Compound  Symmetry  Functional  Remark  Formation energy from the elements [eV atom⁻¹]  expt.
Al2NP  P-6m2  GGA-PBE  doubtful: it includes the strain energy of another functional's geometry  0.17  -
Ge4SSe2Te  Pm  PET-OMAD-S (machine-learned potential)  doubtful: it includes the strain energy of another functional's geometry  -0.18  -
Sr3GeTe  P3m1  MACE-MPA-0 (machine-learned potential)  -  -0.83  -
yttrium hexaboride (YB6)  Pm-3m  GGA-PBEsol  -  -0.39  -
TiHfCN  P4/mmm  LAK  -  -1.46  -
PbCaZr2O6  P4/mmm  DFT-LDA  -  -3.07  -
Sn4Ge4SeTe7  Cm  GGA-PBEsol  -  -0.19  -
theta-dinickel silicide  P63/mmc  r2SCAN meta-GGA  doubtful: it includes the strain energy of another functional's geometry  -0.48  Ni2Si (Pnma): formation enthalpy -140.7 kJ/mol (298 K)
TiTaCoAl  Pmmm  GGA-PBE  -  -0.23  -
Al2Ge2O5  P-3m1  r2SCAN meta-GGA  doubtful: it includes the strain energy of another functional's geometry  -1.80  -
NaLaSn2O6  I-42m  SevenNet-0 (machine-learned potential)  -  -2.12  -
KInCu2O4  Amm2  GGA-PBEsol  -  -0.87  -